Computed values

Calculations on Mo3WSe4S4 in P-6m2 with r2SCAN+rVV10 shifted to the HSE06 gap yield an index of refraction at 589 nm for light polarized perpendicular to the c-axis of 4.92 and an index of refraction for c-polarized light (589 nm) of 3.37.

With r2SCAN+rVV10 shifted to the HSE06 gap, we obtain for Cd2Rb3Cl4F3 in Imm2 a refractive index n_a at 589 nm of 1.61, a n_b(589 nm) of 1.65 and an index of refraction for c-polarized light (589 nm) of 1.67.

With r2SCAN shifted to the HSE06 gap, we obtain for MnSiPO in Pmc2_1 a refractive index n_a at 589 nm of 2.12, a n_b(589 nm) of 2.78 and an index of refraction for c-polarized light (589 nm) of 1.64.

Calculations on BiH4Cl in P2_1/m with r2SCAN+rVV10 shifted to the HSE06 gap yield a refractive index n_a at 589 nm of 2.08, an index of refraction at 589 nm for light polarized perpendicular to the ab-plane of 2.38 and a n_b(589 nm) of 3.07.

Calculations on Sn2Nb2O7 in C2/m with r2SCAN shifted to the HSE06 gap yield a n(589 nm) for E ⊥ bc of 2.42, a n_b(589 nm) of 2.56 and an index of refraction for c-polarized light (589 nm) of 2.57.

Calculations on NH4BH4 in Pma2 with r2SCAN+rVV10 shifted to the HSE06 gap yield a refractive index n_a at 589 nm of 1.63, a n_b(589 nm) of 1.63 and an index of refraction for c-polarized light (589 nm) of 1.64.

With r2SCAN+U shifted to the HSE06 gap, we obtain for Mn5SbP6O24 in P1 a refractive index (589 nm, 42° from c) of 1.76, a 589 nm refractive index along an indicatrix axis inclined at 4° to b of 1.83 and an index of refraction at 589 nm along a principal axis tilted 30° from a of 1.86.

With r2SCAN+U shifted to the HSE06 gap, we obtain for magnesium zinc cobalt oxide (Mg14ZnCoO16) in Pmmm a refractive index n_a at 589 nm of 1.75, a n_b(589 nm) of 1.74 and an index of refraction for c-polarized light (589 nm) of 1.73.

Calculations on HoSeO3F in P2_1/c with r2SCAN shifted to the HSE06 gap yield a refractive index (589 nm, 22° from c) of 1.79, a n_b(589 nm) of 1.88 and an index of refraction at 589 nm along a principal axis tilted 13° from a of 1.96.

With r2SCAN+rVV10 shifted to the HSE06 gap, we obtain for C12H12AgCuN3O7 in P-1 a 589 nm refractive index along an indicatrix axis inclined at 34° to b of 1.55, an index of refraction at 589 nm along a principal axis tilted 29° from a of 1.71 and a refractive index (589 nm, 33° from c) of 1.94.

Calculations on chromium nickel boride (Cr2NiB2) in Immm with r2SCAN shifted to the HSE06 gap yield a refractive index n_a at 589 nm of 6.18, a n_b(589 nm) of 7.77 and an index of refraction for c-polarized light (589 nm) of 5.57.

Calculations on yttrium aluminum selenide (YAlSe3) in Pm with r2SCAN+rVV10 shifted to the HSE06 gap yield an index of refraction at 589 nm along a principal axis tilted 4° from a of 2.43, a n_b(589 nm) of 2.56 and a refractive index at 589 nm nearly normal to the ab plane of 2.72.

With r2SCAN+rVV10 shifted to the HSE06 gap, we obtain for SrTeS3 in Pnma a refractive index n_a at 589 nm of 2.63, a n_b(589 nm) of 2.89 and an index of refraction for c-polarized light (589 nm) of 2.80.

With r2SCAN+rVV10 shifted to the HSE06 gap, we obtain for rubidium lanthanum neptunium telluride (Rb2LaNpTe4) in P2/m an index of refraction at 589 nm for light polarized perpendicular to the ab-plane of 2.52, a n_b(589 nm) of 2.80 and a refractive index n_a at 589 nm of 3.10.

Calculations on lithium cadmium zirconium fluoride (Li2CdZrF8) in I-4 with r2SCAN shifted to the HSE06 gap yield an index of refraction at 589 nm for light polarized perpendicular to the c-axis of 1.53 and an index of refraction for c-polarized light (589 nm) of 1.54.

With r2SCAN+rVV10 shifted to the HSE06 gap, we obtain for GeS (germanium monosulfide) in Cmcm a refractive index n_a at 589 nm of 7.73, a n_b(589 nm) of 3.94 and an index of refraction for c-polarized light (589 nm) of 7.05. In the lab, GeS (Pnma) shows a refractive index of 3.5 (single crystal, 298 K, zero-frequency limit, electronic part only).

With r2SCAN+rVV10 shifted to the HSE06 gap, we obtain for C20H8Cl2N4O4 in P21/c a refractive index (589 nm, 21° from c) of 1.58, a n_b(589 nm) of 2.20 and an index of refraction at 589 nm along a principal axis tilted 25° from a of 2.22.

Calculations on strontium nickel iridium oxide (Sr2NiIrO6) in P1 with r2SCAN+U shifted to the HSE06 gap yield a 589 nm refractive index along an indicatrix axis inclined at 51° to b of 2.95, a refractive index (589 nm, 56° from c) of 3.00 and an index of refraction at 589 nm along a principal axis tilted 26° from a of 3.26.

With r2SCAN+rVV10 shifted to the HSE06 gap, we obtain for Pr(NH2SO3)3·2H2O in P-1 an index of refraction at 589 nm along a principal axis tilted 31° from a of 1.60, a 589 nm refractive index along an indicatrix axis inclined at 50° to b of 1.62 and a refractive index (589 nm, 17° from c) of 1.63.

With r2SCAN+U shifted to the HSE06 gap, we obtain for HfNi2GeO6 in R3 an index of refraction at 589 nm for light polarized perpendicular to the c-axis of 2.06 and an index of refraction for c-polarized light (589 nm) of 2.04.

Calculations on potassium copper rhodium bromide (KCuRhBr6) in C2 with r2SCAN+rVV10 shifted to the HSE06 gap yield a refractive index (589 nm, 9° from c) of 2.01, a principal refractive index at 589 nm (axis close to the bc-plane normal) of 2.30 and a n_b(589 nm) of 2.39.

Calculations on lithium thallium silver telluride (LiTl2AgTe2) in Ibam with r2SCAN+rVV10 shifted to the HSE06 gap yield a refractive index n_a at 589 nm of 4.55, a n_b(589 nm) of 4.19 and an index of refraction for c-polarized light (589 nm) of 4.48.

Calculations on potassium plutonium vanadium chloride (KPuVCl6) in P-31c with r2SCAN+U+rVV10 shifted to the HSE06 gap yield an index of refraction at 589 nm for light polarized perpendicular to the c-axis of 1.78 and an index of refraction for c-polarized light (589 nm) of 1.70.

With r2SCAN+U shifted to the HSE06 gap, we obtain for Li7Co3Mn2O12 in C2/m an index of refraction at 589 nm for light polarized perpendicular to the ab-plane of 2.17, a refractive index n_a at 589 nm of 2.36 and a n_b(589 nm) of 2.36.

Calculations on potassium sodium plutonium fluoride (K2NaPuF8) in I4/mmm with r2SCAN shifted to the HSE06 gap yield an index of refraction at 589 nm for light polarized perpendicular to the c-axis of 1.56 and an index of refraction for c-polarized light (589 nm) of 1.57.

With r2SCAN+rVV10 shifted to the HSE06 gap, we obtain for KCdBr2F in P21/m an index of refraction at 589 nm along a principal axis tilted 29° from a of 1.74, a refractive index (589 nm, 53° from c) of 1.79 and a n_b(589 nm) of 1.81.

With r2SCAN+rVV10 shifted to the HSE06 gap, we obtain for Rb3InOS2 in C2/m a refractive index (589 nm, 38° from c) of 1.85, an index of refraction at 589 nm along a principal axis tilted 47° from a of 1.94 and a n_b(589 nm) of 1.98.

With r2SCAN shifted to the HSE06 gap, we obtain for SrHfO3 in R-3 an index of refraction at 589 nm for light polarized perpendicular to the c-axis of 1.92 and an index of refraction for c-polarized light (589 nm) of 1.88.

With r2SCAN shifted to the HSE06 gap, we obtain for CuTb3GeSe7 in P6_3 an index of refraction at 589 nm for light polarized perpendicular to the c-axis of 3.15 and an index of refraction for c-polarized light (589 nm) of 3.06.

Calculations on Nd(NH2SO3)3·2H2O in P-1 with r2SCAN+rVV10 shifted to the HSE06 gap yield an index of refraction at 589 nm along a principal axis tilted 31° from a of 1.60, a 589 nm refractive index along an indicatrix axis inclined at 50° to b of 1.62 and a refractive index (589 nm, 17° from c) of 1.63.

Calculations on barium indium niobium oxide (Ba4InNbO8) in Cmmm with r2SCAN shifted to the HSE06 gap yield a refractive index n_a at 589 nm of 2.04, a n_b(589 nm) of 2.08 and an index of refraction for c-polarized light (589 nm) of 2.04.

With r2SCAN+rVV10 shifted to the HSE06 gap, we obtain for ordered NaI0.8Cl0.2 in I4/mmm an index of refraction at 589 nm for light polarized perpendicular to the c-axis of 1.85 and an index of refraction for c-polarized light (589 nm) of 1.84.